{"formula": "zircon-type HfSiO₄", "case": "H in an interstitial position neighboring a La atom occupying a Hf lattice site (Hᵢ–La_{Hf}), charge +1, spin 1/2, about C1 symmetry, nucleus: O with 1 Si at 1.65 Å and 1 Hf at 2.08 Å, with the most spin", "xc": "hybrid DFT (HSE06)", "remark": "the defect's images may have set the spin's place", "isotropic hyperfine interaction with the oxygen-17 nucleus [MHz]": -59.6, "electron–nuclear dipolar coupling constant T for ¹⁷O (A∥ = A_iso + 2T) [MHz]": -89.7, "eQV_zz/h at the ¹⁷O nucleus [MHz]": -8.93, "asymmetry parameter η": 0.81, "site spin magnetisation (Voronoi-cell integration) [electrons]": 0.545, "l = 0 projected spin population in the atom's PAW sphere [electrons]": 0.011}